{"formula": "LuBiO4 (lutetium bismuth oxide)", "sg": "I41/amd, #141", "xc": "HSE06", "remark": "doubtful: the cell is unstable against strain in DFT", "incompressibility [GPa]": 127}